Computed values

At the PBEsol level, a (100)-oriented Ni₅Rh₄ surface [I4/mmm] (film thickness 15.5 Å) shows a magnetic moment of 0.56 μB/atom. At the r²SCAN level, a (010)-oriented CrTi₅N₆ surface [C2/m] (film thickness 4.4 Å) (remark: not the ground state) shows a magnetic moment of 0.00 μB/atom. At the r²SCAN level, a (100) film of FeRh2Ge (about 8 Å thick (on the ordered crystal's own axes), with Co for the outermost Fe) shows a magnetic moment of 0.90 μB/atom. According to LDA, AlB2-type chromium diboride has a magnetic moment of 0.26 μB/atom. According to r²SCAN, Mn₃Ge [Pm3̄m] has a magnetic moment of 2.34 μB/atom. When Mn3Ge (D0_22, I4/mmm) is measured, the saturation moment per atom is 0.23 μB (298 K, composition Mn3.4Ge). At the r²SCAN level, the (11-20) surface of Rb2NaMnH6 [P-3m1] (11.9 Å film) shows a magnetic moment of 0.20 μB/atom. At the HISS level, a (101)-oriented Mn₃B₂ surface [P4/mbm] (film thickness 6.4 Å) shows a magnetic moment of 1.97 μB/atom. At the r²SCAN level, a (101̄0)-oriented CuFe₃Sc₂ surface [P6₃/mmc] (film thickness 4.2 Å) shows a magnetic moment of 1.13 μB/atom. According to r2SCAN+rVV10, a (100)-oriented Rh₃MnSc₂ surface [Cmmm] (film thickness 4.4 Å) has a magnetic moment of 0.77 μB/atom. According to r2SCAN+D3(BJ), an ultrathin sheet of SnVSe₄ [C2/m] (1 layer thick) has a magnetic moment of 0.19 μB/atom. According to r²SCAN, a (101)-oriented Ga₄Co₅Mg surface [P4/mmm] (film thickness 11.2 Å) (remark: doubtful) has a magnetic moment of 0.30 μB/atom. According to HSE06, a (101) film of FeAu4 (about 8 Å thick ({551} on the underlying cubic axes), with Ag for the outermost Au) has a magnetic moment of 0.68 μB/atom. At the r2SCAN+rVV10 level, Cu₇Pt₄Co [P2/m] shows a magnetic moment of 0.23 μB/atom. At the HSE06 level, the (001) surface of beta-BiFeO3 [Pnma] (5.4 Å film) (remark: not the ground state) shows a magnetic moment of 1.00 μB/atom. At the r²SCAN level, In₆CuCo₂Ni₆ [R3̄] shows a magnetic moment of 0.35 μB/atom. According to PBEsol, a (110)-oriented Zn₂NiFe surface [P4/mmm] (film thickness 7.4 Å) has a magnetic moment of 0.56 μB/atom. According to LDA, a (112̄0)-oriented AlCrTi₄N₂ surface [P6̄m2] (film thickness 4.4 Å) has a magnetic moment of 0.00 μB/atom. At the HSE06 level, CaCo4In6 [I-42m] shows a magnetic moment of 0.59 μB/atom. According to r²SCAN, Fe₃TiTa₂As₃ [Amm2] (remark: doubtful: it relaxed to a cell whose proportions differ from the given one's by over 8%) has a magnetic moment of 0.69 μB/atom. At the PBEsol level, Fe3Co4Ge2 [P-3m1] shows a magnetic moment of 1.39 μB/atom. According to PBEsol, a (010)-oriented Ni₆CoFe₃ surface [P2₁/m] (film thickness 8.0 Å) has a magnetic moment of 1.38 μB/atom. At the r²SCAN level, a (101̄0)-oriented Ni₈Co₃Fe surface [P3̄1m] (film thickness 3.7 Å) shows a magnetic moment of 1.30 μB/atom. At the PBEsol level, CsVS3 [P-1] shows a magnetic moment of 0.09 μB/atom. At the r2SCAN+rVV10 level, a (001)-oriented Pd₂Co surface [I4/mmm] (film thickness 11.1 Å) shows a magnetic moment of 0.91 μB/atom. According to r²SCAN, the (110) surface of Pd3NiCu2 [P4/mmm] (4.1 Å film) has a magnetic moment of 0.28 μB/atom. According to LDA, Ti₃KO₆ [P2₁/m] has a magnetic moment of 0.04 μB/atom. According to HSE06, the (110) surface of HfNbMn2 [P4/mmm] (4.3 Å film) has a magnetic moment of 1.07 μB/atom. According to LDA, a (112̄0)-oriented OsCrKO₆ surface [P312] (film thickness 5.1 Å) (remark: not the ground state) has a magnetic moment of 0.11 μB/atom. According to TPSS, SnIrMn₂Sc₃Ge₂ [Amm2] has a magnetic moment of 0.75 μB/atom. According to HSE06, a (010)-oriented Fe₉Ge surface [C2/m] (film thickness 7.9 Å) has a magnetic moment of 2.59 μB/atom. At the r²SCAN level, Ag₆Cu₂Ti [Immm] shows a magnetic moment of 0.20 μB/atom. At the PBEsol level, Co₅NbTi₄ [P4/mmm] (remark: doubtful) shows a magnetic moment of 0.19 μB/atom.